Computed values

| Crystal | Space group | Functional | Lowest zone-centre optic mode frequency (negative when imaginary) [cm⁻¹] |
|---|---|---|---|
| Rh₃Co₄Ni | Pmm2, orthorhombic | SevenNet-0 (machine-learned potential) | 64.03 |
| Sc2OsPd | P4/mmm | PET-OMat-S (machine-learned potential) | 111.1 |
| RbScSSe | R3m, rhombohedral | SevenNet-l3i5 (machine-learned potential) | 73.51 |
| Fe₆CoPd₂Ni₃ | P4mm, tetragonal | PET-OMat-S (machine-learned potential) | 52.12 |
| TiInCl₆ | R3̄, rhombohedral | LDA | 83.44 |
| CuGa2S4 | P-3m1 | r2SCAN+rVV10 | 36.80 |
| CoTeBr | P3m1, trigonal | rev-vdW-DF2 | 107.2 |
| ScTiGeN | P3̄m1, trigonal | HSE06 | 88.91 |
| C₆H₆Cl₂N₂O | P1̄, triclinic | rVV10 | 45.97 |
| C6H2B2F2Se4 | P-1 | PET-MAD-S 1.6+D3(BJ) (machine-learned potential) | 36.24 |
| CrRuFe₂P₄ | Pm, monoclinic | MACE-MPA-0 (machine-learned potential) | 128.8 |
| MoAlGe | I4mm, tetragonal | PET-OMat-S (machine-learned potential) | 195.9 |